DFT results

baddeleyite (zirconia), (H_i–Sc_Zr) defect complex, charge -1, spin 1/2, about C1 symmetry, nucleus: Zr with 7 O at 2.09 to 2.26 Å, 3.35 Å from the atom with the most spin
functional: DD-PBE0 on HSE06 geometries
remark: hardly checked against measurements for such a metal; this charge is never the stable one; much of the isotropic part may be the PAW potential's error; the isotropic part is numerically unsure by about 3 MHz; the orbital term is left out, and may be large; the isotropic part lacks core polarization
isotropic hyperfine parameter a for zirconium-91: 27.5 MHz

HZO (HfZrO4) (Pc), (W_Hf–Ga_Hf) defect complex, polar orthorhombic phase, Hf and Zr in alternate (001) planes, charge -1, spin 1, about C1 symmetry, nucleus: Zr with 7 O at 2.08 to 2.29 Å, 3.38 Å from the atom with the most spin
functional: HSE06
remark: hardly checked against measurements for such a metal; the isotropic part is numerically unsure by about 3 MHz; the isotropic part lacks core polarization
isotropic hyperfine parameter a for zirconium-91: -6.44 MHz